{"formula": "gas-phase DEA channel In(NH2)3 + e⁻ → In(NH2)2⁻ + NH2", "xc": "r2SCAN-D4//ωB97X-D3(BJ)", "remark": "not checked against measurements", "0 K thermochemical threshold energy [eV]": 1.05}
{"formula": "gas-phase dissociative ionization e⁻ + MoO2(OEt) → MoO2⁺ + OEt + 2 e⁻", "xc": "B2GP-PLYP-D3(BJ)//ωB97X-D3(BJ)", "remark": "not checked against measurements; spin-contaminated; a structure keeps a stray imaginary mode", "0 K thermochemical threshold energy [eV]": 13.18}
{"formula": "the gas-phase dissociative electron attachment e⁻ + n-C5H12 → CH3CHCH2CH2CH3⁻ + H", "case": "parent molecule: pentane", "xc": "PBE0-D3(BJ)//ωB97X-D3(BJ)", "remark": "not checked against measurements", "0 K thermochemical threshold energy [eV]": 4.27}
{"formula": "gas-phase ion-pair formation e⁻ + Li(MeCp) → Li⁺ + MeCp⁻ + e⁻", "xc": "r2SCAN-D4//ωB97X-D3(BJ)", "remark": "not checked against measurements", "0 K thermochemical threshold energy [eV]": 7.17}
{"formula": "gas-phase dissociative ionization e⁻ + GaMe(NHtBu) → GaMe⁺ + NHtBu + 2 e⁻", "xc": "ωB97M-V//ωB97X-D3(BJ)", "remark": "not checked against measurements", "0 K thermochemical threshold energy [eV]": 9.61}
{"formula": "dissociative electron attachment to gas-phase Ga(SH) giving Ga⁻ + SH", "xc": "r2SCAN-D4//ωB97X-D3(BJ)", "remark": "not checked against measurements; an atom's spin-orbit lowering may be too small", "0 K thermochemical threshold energy [eV]": 3.14}
{"formula": "gas-phase dissociative ionization e⁻ + SiF3(acac) → SiF3 + acac⁺ (rearranged) + 2 e⁻", "case": "acac: acetylacetonato", "xc": "B2GP-PLYP-D3(BJ)//ωB97X-D3(BJ)", "remark": "not checked against measurements", "0 K thermochemical threshold energy [eV]": 13.11}
{"formula": "gas-phase dissociative electron attachment e⁻ + Ti(NMe2)(OH)2 → Ti(NMe2)(OH)⁻ + OH", "xc": "ωB97M-V//ωB97X-D3(BJ)", "remark": "not checked against measurements", "0 K thermochemical threshold energy [eV]": 4.84}
{"formula": "the gas-phase dissociative ionization e⁻ + BeMe → Be + CH3⁺ + 2 e⁻", "xc": "ωB97M-V//ωB97X-D3(BJ)", "remark": "not checked against measurements", "0 K thermochemical threshold energy [eV]": 11.84}
{"formula": "dissociative electron attachment to gas-phase CoOF yielding CoF⁻ + O", "xc": "B2GP-PLYP-D3(BJ)//ωB97X-D3(BJ)", "remark": "not checked against measurements", "0 K thermochemical threshold energy [eV]": 3.20}
{"formula": "electron-attachment-induced cleavage of vapor-phase CrI2 into neutral CrI and the atomic iodine anion", "xc": "ωB97M-V//ωB97X-D3(BJ)", "remark": "not checked against measurements", "0 K thermochemical threshold energy [eV]": -0.60}
{"formula": "reaction IrF3(OH)(g) + e⁻ → IrF2(OH)⁺(g) + F⁻(g) + e⁻", "xc": "B2GP-PLYP-D3(BJ)//ωB97X-D3(BJ)", "remark": "not checked against measurements", "0 K thermochemical threshold energy [eV]": 10.05}